First-principles data

Crystal	System	Theory	IAO atomic charge on the departing Sb atom [e]
intermediate, acid hydrolysis of Al-Sb in Al(OH)2(H2O)-SbH2 by H3O⁺ (aq), AlSb cluster model	3 further explicit waters, etchant at 1 mol/L, hydrolysis; at this point: with the bond broken and no new group other than water on the metal	ωB97M-V/SMD//B3LYP-D4	-0.45